Computed values

MgZn$_{2}$SbS$_{4}$ (space group I$\bar{4}$2m, #121) by PBEsol → lowest optical-branch frequency at the BZ center (negative for an imaginary mode) -182.4 cm^-1
ordered Ti$_{1.5}$Zr$_{1.5}$Au (space group R32, #155) by r2SCAN → ρ(300 K) 49.2 uOhm cm
V$_{4}$MoAl (space group P4/mmm, #123) by PET-MAD-S 1.6 (machine-learned potential) → volume per atom 14.1 Å3/atom
ZnAlAsSe (space group R3m, #160) by BEEF-vdW → electron band mass 0.11 m_0
CaV2O6 (space group C2/m), -1% uniaxial strain along [001] by PBEsol → total (electronic + ionic) dielectric constant 11.0 [experiment: unstrained CaV2O6 (monoclinic, C2/m): static permittivity 10.2 (ceramic, microwave frequency, 95.5% dense)]
Ta$_{3}$MoSi$_{2}$C$_{2}$ (space group P3m1, #156) by PBEsol → volume per atom 13.3 Å3/atom
Ag$_{2}$HgSnS$_{3}$Se (space group Cm, #8), ε_[010] = +1%, uniaxial by r2SCAN+SOC → volume per atom 25.5 Å3/atom
NaInH4 (space group Cmcm) by r2SCAN+D3(BJ)-ATM → ⟨ε$_{∞}$⟩ 3.048, directionally averaged long-wavelength refractive index 1.746
RbHI$_{2}$ (space group I4/mcm, #140) by HSE06 → volume per atom 39.5 Å3/atom
TaSi$_{5}$C$_{4}$Ge$_{2}$ (space group P3m1, #156) by PBEsol → density of states within about 0.4 eV of the Fermi energy 0.299 states/eV per atom
Nb3AuN (space group Pm-3m) by r2SCAN → a 4.241 Å, mass density 10.66 g cm⁻³, mean nearest-neighbour (NN) spacing 2.296 Å
KSiH$_{3}$ (space group P2$_{1}$/m, #11) by r2SCAN → hole effective mass (harmonic mean over directions) 1.222 m_0, G$_{Hill}$ 9.10 GPa, Hill-averaged Young's modulus 22.19 GPa, Poisson's ratio (Hill) 0.220, aggregate compressional wave velocity V$_{P}$ 4.174 km s⁻¹
Fr$_{2}$NaH$_{3}$ (space group I4/mmm, #139) by LDA+SOC → electron band mass 0.54 m_0
full-Heusler NbFe$_{2}$Al, -2% equibiaxial strain in (110) by OFR2 → E(ε) − E(0) 16.44 meV/atom, mean in-plane stress (negative in compression) -10.43 GPa
CaSn$_{2}$S$_{3}$ (space group I4/mmm, #139) by HSE06 → median of the optical transition energies 2.730 eV
Fe$_{2}$Pd$_{3}$Zn (space group P4/mmm, #123) by PBEsol (remark: without LO-TO splitting) → highest phonon wavenumber at q = 0 (without LO–TO splitting) 254 cm^-1
LaRuSi3 (space group I4mm) by WC → density of states within about 0.2 eV of the Fermi energy 0.371 states/eV per atom
Rb$_{2}$CaThSe$_{4}$ (space group P2/m, #10) by PBEsol → electron band mass 0.70 m_0
Au (space group Fm-3m), +0.75% uniaxial strain along [111] by WC → resistivity–mean free path product in the basal plane 8.429 10⁻¹⁶ Ω m², c-axis resistivity–mean free path product 8.533 10⁻¹⁶ Ω m²
VIn$_{3}$O$_{4}$Cl$_{4}$ (space group Fmm2, #42) by BEEF-vdW → E$_{form}$ -1.56 eV per atom
BaMg3O4 (space group Pm-3m) by LDA (remark: doubtful: it includes the strain energy of another functional's geometry) → E$_{mix}$ (ref. MgO and BaO, both Fm$\bar{3}$m) 688.9 meV/atom
ordered AlP$_{0.5}$As$_{0.375}$Sb$_{0.125}$ (space group P3m1, #156), ε_[11$\bar{2}$0] = -0.75%, uniaxial by HSE06 → volume per atom 22.3 Å3/atom
Ti$_{4}$ZnInN$_{2}$ (space group P$\bar{6}$m2, #187), ε_[1$\bar{1}$00] = -2%, uniaxial by PBEsol → calculated E$_{g}$ 0.00 eV
WNi (space group Pmma) by PBEsol → lowest optical-branch frequency at the BZ center (negative for an imaginary mode) 54.38 cm^-1